Computed values

| Formula | Case | Theory | Remark | Reaction energy (from the separated reactants to the adsorbed products) [eV] | Reaction energy (from the separated reactants to the separated products) [eV] | Desorption energy of the gaseous product [eV] |
|---|---|---|---|---|---|---|
| amorphous HfO2 surface with 6.7 OH per nm², after Ru(cymene)(chd) adsorption via H transfer from O-H* to chd, giving O-Ru(cymene)(chd·H)* | reaction Ru(cymene)(chd·H)* + H2 → RuH(cymene)* + chd·H2, surface cell area 1.19 nm² | r2SCAN+rVV10 | not checked against measurements; one patch of a glass that a learned potential made | 0.97 | 1.48 | 0.51 |